Calculated properties

With r2SCAN+U, we obtain for CaNiO3 (P63mc) an effective mass of electrons in the (001) plane of 3.6 m0 and an electron effective mass along the c axis of 2.3 m0.
Calculations on C12H8BrF3N2O3 (P-1) with r2SCAN+rVV10 yield an effective mass mn* for electrons 18° away from [1−1−1] of 11 m0, an effective mass of conduction electrons along a direction inclined 17° to the reciprocal lattice vector a* of 25 m0 and an effective mass mn* for electrons 17° away from [01−1] of 41 m0.
Calculations on AmCl3 (P63/m) with r²SCAN yield an electron effective mass along the c axis of 22 m0.
Calculations on C12H15ClO3 (P-1) with r2SCAN+rVV10 yield an electron mass parallel to the a-axis of 5.5 m0.
Calculations on Ba3Al2HfO8 (P-3m1) with r²SCAN yield an effective mass of electrons in the (001) plane of 0.69 m0 and an electron effective mass along the c axis of 1.1 m0.
With r2SCAN+U+rVV10, we obtain for C7H13FeNO9 (P-1) an effective mass mn* for electrons 11° away from [110] of 2.0 m0, an electron effective mass along a direction 9° from [001] of 6.7 m0 and an effective mass mn* for electrons 10° away from [1−10] of 36 m0.
Calculations on CuMnIO6 (P42nm) with r²SCAN yield an effective mass of electrons in the (001) plane of 2.4 m0 and an electron effective mass along the c axis of 47 m0.
With r2SCAN+rVV10, we obtain for Rb3SrCu2Cl9 (P-3m1) an effective mass of electrons in the (001) plane of 1.8 m0 and an electron effective mass along the c axis of 13 m0.
Calculations on Na2W2O7 (Cmc21) with r²SCAN yield an electron mass parallel to the a-axis of 0.87 m0, an electron effective mass along the c axis of 3.5 m0 and an electron effective mass along b of 12 m0.
With r2SCAN+rVV10, we obtain for GeB2O5 (P1) an effective mass mn* for electrons 10° away from [110] of 0.48 m0, an effective mass mn* for electrons 19° away from [1−1−1] of 0.63 m0 and an effective mass mn* for electrons 11° away from [1−11] of 0.74 m0.
Calculations on Ce2N2Se (P-3m1) with r²SCAN yield an effective mass of electrons in the (001) plane of 5.7 m0 and an electron effective mass along the c axis of 3.9 m0.
Calculations on C10H9CuN3O6PV (P-1) with r2SCAN+rVV10 yield an electron effective mass me* at 4° from a of 7.7 m0 and an effective electron mass at 4° to the ab-plane normal of 36 m0.